According to r2SCAN, the (100) surface of Ni3IrGe2Si2 (I4mm) (11.6 Å film) has an average DOS within approximately ±0.2 eV of the Fermi level of 0.378 states/eV per atom.
According to optB88-vdW, Ca₂CuO₃(0 0 1) surface (Immm, no. 71) (18.1 Å slab) (remark: doubtful) has an average DOS within approximately ±0.2 eV of the Fermi level of 0.119 states/eV per atom.
According to PBEsol, hexagonal MoP(112̄0) surface (6.4 Å slab) has an average DOS within approximately ±0.2 eV of the Fermi level of 0.763 states/eV per atom.
According to PBEsol, ordered NiGe₀.₅Si₀.₅(0 1 0) surface (Pmc2₁, no. 26) (17.3 Å slab) has an average DOS within approximately ±0.2 eV of the Fermi level of 0.440 states/eV per atom.
According to LDA, ordered Zr₀.₅Ti₀.₅GeSi(1 0 0) surface (C2, no. 5) (6.6 Å slab) has an average DOS within approximately ±0.2 eV of the Fermi level of 0.598 states/eV per atom.
According to PBE, the (11-20) surface of PdNi (R-3m) (9.3 Å film) has an average DOS within approximately ±0.2 eV of the Fermi level of 1.593 states/eV per atom, an electron spin polarization in an energy window around EF of -84.09 % and a largest local spin magnetic moment μ_spin of 0.906 Bohr magnetons.
At the LDA level, rock salt LuSe shows an average DOS within approximately ±0.2 eV of the Fermi level of 0.465 states/eV per atom and an average vF of 8.719 10⁵ m/s.
At the PBEsol level, Ti₂CrSi₆ (C222, no. 21) shows an average DOS within approximately ±0.2 eV of the Fermi level of 0.360 states/eV per atom.
According to PBEsol, Nb₂WMo₂(0001) surface (R3̄m, no. 166) (4.6 Å slab) has an average DOS within approximately ±0.2 eV of the Fermi level of 1.195 states/eV per atom.
At the PBE level, B2 RuAl(1 1 0) surface (8.5 Å slab) shows an average DOS within approximately ±0.2 eV of the Fermi level of 0.910 states/eV per atom.
According to PBEsol, a (110)-cut slab of CoTi (t ≈ 8 Å, outermost Ti atoms replaced with Mn) has an average DOS within approximately ±0.2 eV of the Fermi level of 0.791 states/eV per atom, an electron spin polarization in an energy window around EF of -8.00 % and a largest local spin magnetic moment μ_spin of 3.454 Bohr magnetons.
According to PBE, hcp Cu has an average DOS within approximately ±0.2 eV of the Fermi level of 0.334 states/eV per atom and an average vF of 9.582 10⁵ m/s.
At the revPBE level, AuIn(1 1 0) surface (P4/mmm, no. 123) (13.4 Å slab) shows an average DOS within approximately ±0.2 eV of the Fermi level of 0.353 states/eV per atom.
At the PBEsol level, Pt2NiCuAl5 (P3m1) shows an average DOS within approximately ±0.2 eV of the Fermi level of 0.502 states/eV per atom.
At the PBE level, VWSi₄(0 1 0) surface (Cmmm, no. 65) (3.9 Å slab) shows an average DOS within approximately ±0.2 eV of the Fermi level of 1.183 states/eV per atom.
At the r2SCAN level, TiNbCN(1 1 0) surface (P4/mmm, no. 123) (6.5 Å slab) shows an average DOS within approximately ±0.2 eV of the Fermi level of 0.374 states/eV per atom.
According to LDA, C11b WSi₂(1 1 0) surface (6.8 Å slab) has an average DOS within approximately ±0.2 eV of the Fermi level of 0.690 states/eV per atom.
According to PBEsol+SOC, a (111) film of PdCd3 (about 7 Å thick, with Ag for the outermost Cd) (remark: doubtful) has an average DOS within approximately ±0.2 eV of the Fermi level of 0.530 states/eV per atom.
At the PBE level, TaWN₂(1 0 0) surface (Pmn2₁, no. 31) (9.2 Å slab) shows an average DOS within approximately ±0.2 eV of the Fermi level of 0.399 states/eV per atom.
At the r2SCAN level, a (100)-cut slab of Fe₂Co₄Ni (~10 Å thick, indexed on the ordered crystal's axes, outermost Co replaced by Ir) shows an average DOS within approximately ±0.2 eV of the Fermi level of 0.805 states/eV per atom, an electron spin polarization in an energy window around EF of -60.17 % and a largest local spin magnetic moment μ_spin of 3.011 Bohr magnetons.
At the PBE+D3(BJ) level, ordered Ge₀.₅Si₂.₅C(112̄0) surface (R3m, no. 160) (6.5 Å slab) shows an average DOS within approximately ±0.2 eV of the Fermi level of 0.200 states/eV per atom.
According to PBEsol, WP₂(0 1 0) surface (Cmc2₁, no. 36) (11.1 Å slab) has an average DOS within approximately ±0.2 eV of the Fermi level of 0.384 states/eV per atom.
At the PBE level, Mg₅Ge (R32, no. 155) shows an average DOS within approximately ±0.2 eV of the Fermi level of 0.464 states/eV per atom.
At the r2SCAN level, IrNiGeSi (Pmc2₁, no. 26) shows an average DOS within approximately ±0.2 eV of the Fermi level of 0.297 states/eV per atom.